Computed values

WMoVC3 [P-6] by r²SCAN -> DOS within ~0.2 eV of EF 0.464 states/eV per atom
ordered NiGa0.5Al0.5 [P63/mmc] by SCAN -> DOS within ~0.2 eV of EF 0.431 states/eV per atom
V2Ni3 [I4/mmm], lattice parameters set to V2Pd3 values by GGA-PBEsol -> DOS within ~0.2 eV of EF 1.287 states/eV per atom
Zr4AlAsN2 [P-6m2], on the lattice of Ti4AlAsN2 by HISS -> DOS within ~0.2 eV of EF 0.234 states/eV per atom
NiAl4 [R-3m] by r²SCAN -> DOS within ~0.2 eV of EF 0.353 states/eV per atom
SrLaAgCu [F-43m] by MGGAC -> DOS within ~0.2 eV of EF 0.768 states/eV per atom, average vF 4.164 10⁵ m/s
AgIr7 [P4/mmm], -0.5% (110) biaxial strain by rSCAN -> DOS within ~0.2 eV of EF 0.856 states/eV per atom
CaMgLa2 [Fm-3m] by BLYP -> DOS within ~0.2 eV of EF 0.987 states/eV per atom, average vF 3.538 10⁵ m/s, G_VRH 14.60 GPa, polycrystalline Young's modulus (Hill) 37.32 GPa, C11 35.37 GPa, C12 24.28 GPa
3R-NbS2, +4.5% shear, axes [11-20] and [0001] by r2SCAN+D3(BJ)-ATM -> DOS within ~0.2 eV of EF 0.923 states/eV per atom, average vF 2.177 10⁵ m/s, energy relative to the unstrained structure 1.141 meV atom⁻¹, τ 0.413 GPa
Cd3N2 [R-3c] by DFT-LDA -> DOS within ~0.2 eV of EF 0.114 states/eV per atom
Zr2AgCu [P4mm], lattice parameters set to Ti2AgCu values by rVV10 -> DOS within ~0.2 eV of EF 0.520 states/eV per atom, average vF 5.256 10⁵ m/s
LaAuZnAs2 [P3m1] by DFT-LDA -> DOS within ~0.2 eV of EF 0.064 states/eV per atom
Ca3Mg [Pm-3m] by HSE -> DOS within ~0.2 eV of EF 0.882 states/eV per atom
AgIr2Cu [P4/mmm], lattice parameters set to RuIr2Cu values by r2SCAN+rVV10 -> DOS within ~0.2 eV of EF 1.471 states/eV per atom, average vF 3.164 10⁵ m/s
RhPt5 [C2/m] by HSEsol -> DOS within ~0.2 eV of EF 1.251 states/eV per atom
Au3Cu5 [Cmmm], -2.4% (001) biaxial strain by r²SCAN -> DOS within ~0.2 eV of EF 0.304 states/eV per atom, energy relative to the unstrained structure 7.512 meV atom⁻¹, half-trace of the in-plane stress tensor (compression negative) -3.834 GPa
Mo5Ru3 [Cmmm] by WC -> DOS within ~0.2 eV of EF 1.055 states/eV per atom
Mo2CoB2 [Immm] by HISS -> DOS within ~0.2 eV of EF 0.383 states/eV per atom
SrRh3Ga2 [P6/mmm] by r²SCAN (remark: doubtful) -> DOS within ~0.2 eV of EF 0.514 states/eV per atom
TiPt6Pd [P4/mmm], external pressure of 10 GPa by GGA-PBEsol -> DOS within ~0.2 eV of EF 0.871 states/eV per atom
As3BN4 [P-43m], lattice parameters set to In3BN4 values by HSE -> DOS within ~0.2 eV of EF 0.471 states/eV per atom
NbRh2Pd [P4/mmm] by r²SCAN -> DOS within ~0.2 eV of EF 0.742 states/eV per atom, average vF 3.492 10⁵ m/s, direction-averaged Drude plasma frequency 4.775 eV, Drude plasma frequency for light polarized in the basal plane 4.864 eV, ħω_p,c 4.591 eV, directionally averaged resistivity–mean free path product 9.914 10⁻¹⁶ Ω m²
Hf2Nb2C3N [Pmmm] by HSE -> DOS within ~0.2 eV of EF 0.180 states/eV per atom
SnGe5Pb2 [Cmm2] by r²SCAN -> DOS within ~0.2 eV of EF 0.101 states/eV per atom
RuPt5 [Cmmm] by r2SCAN+rVV10 -> DOS within ~0.2 eV of EF 1.444 states/eV per atom
cubic perovskite BaNbO3 [Pm-3m] by r²SCAN -> DOS within ~0.2 eV of EF 0.254 states/eV per atom
Sc3Ag2Zn [P4/mmm] by PBEsol+SOC -> DOS within ~0.2 eV of EF 0.863 states/eV per atom
Ti2Ge [P4/nmm] by GGA-PBEsol -> DOS within ~0.2 eV of EF 0.873 states/eV per atom, direction-averaged Drude plasma frequency 3.575 eV, Drude plasma frequency for light polarized in the basal plane 4.043 eV, ħω_p,c 2.378 eV, directionally averaged resistivity–mean free path product 12.72 10⁻¹⁶ Ω m², in-plane ρ0 × λ (⊥ c) 10.06 10⁻¹⁶ Ω m²
V2CuC [R3m] by SOGGA -> DOS within ~0.2 eV of EF 0.919 states/eV per atom, average vF 2.326 10⁵ m/s
V6IrNi [Pm-3] by HSE -> DOS within ~0.2 eV of EF 0.699 states/eV per atom, G_VRH 118.0 GPa, polycrystalline Young's modulus (Hill) 305.3 GPa, C11 458.9 GPa, C12 140.3 GPa, C44 96.35 GPa
SrAuSn [P63/mmc], on the lattice of BaAuSn by GGA-PBEsol -> DOS within ~0.2 eV of EF 0.834 states/eV per atom, direction-averaged Drude plasma frequency 4.391 eV, Drude plasma frequency for light polarized in the basal plane 5.139 eV, ħω_p,c 2.241 eV, directionally averaged resistivity–mean free path product 14.45 10⁻¹⁶ Ω m², in-plane ρ0 × λ (⊥ c) 11.72 10⁻¹⁶ Ω m²
MgY3C [Pm-3m] by GGA-PBEsol -> DOS within ~0.2 eV of EF 1.378 states/eV per atom, G_VRH 35.09 GPa, polycrystalline Young's modulus (Hill) 90.02 GPa, C11 103.2 GPa, C12 52.00 GPa, C44 43.31 GPa